Calculated properties

the reaction CH2C* + O* → CHC* + OH* on Ir(111) / rev-vdW-DF2 (remark: this method missed its lab check) / activation barrier from the separately adsorbed reactants: 1.61 eV
reaction of adsorbed NH3 with adsorbed Br to give adsorbed NH2 and HBr on the Si-terminated hexagonal MoSi2(10-11) surface / optB88-vdW//rev-vdW-DF2 (remark: the same calculation in rev-vdW-DF2 missed its lab check; the surface itself rearranges) / activation barrier from the separately adsorbed reactants: 1.43 eV
*CCCHCHCC + *O → *CCCHCCC + *OH on Mo(321) / r2SCAN+rVV10//rev-vdW-DF2 (remark: the same calculation in rev-vdW-DF2 missed its lab check; a much lower path may exist) / activation barrier from the separately adsorbed reactants: 2.12 eV
*CH2C(CH2)CHO + *O → *CH2C(CH2)CO + *OH on Ru(10-11) / optB88-vdW//rev-vdW-DF2 (remark: the same calculation in rev-vdW-DF2 missed its lab check) / activation barrier from the separately adsorbed reactants: 1.43 eV
reaction Rh(Me-amd)(CO)2* + O* → Rh(CO)2* + CH3NC(CH3)(O)NCH3* on Rh(111), Me-amd: N,N'-dimethylacetamidinate / rev-vdW-DF2 (remark: this method missed its lab check; only an estimate, as no saddle converged) / activation barrier from the separately adsorbed reactants: 1.81 eV
ZnCl + H → Zn + HCl (all species adsorbed on Cu(111)) / rev-vdW-DF2 (remark: this method missed its lab check) / activation barrier from the separately adsorbed reactants: 1.44 eV
reaction Ta(N(CH3)2)3(NH2)* + H* → Ta(N(CH3)2)2(NH2)* + HN(CH3)2* on N-terminated ε-TaN(10-11) / optB88-vdW//rev-vdW-DF2 (remark: the same calculation in rev-vdW-DF2 missed its lab check) / activation barrier from the separately adsorbed reactants: 2.15 eV
the reaction TaCl5* + Al* → TaCl4* + AlCl* on Al-terminated Al3Ta(110) / rev-vdW-DF2 (remark: this method missed its lab check; a lower path, on which other bonds change too, may exist) / activation barrier from the separately adsorbed reactants: 0.83 eV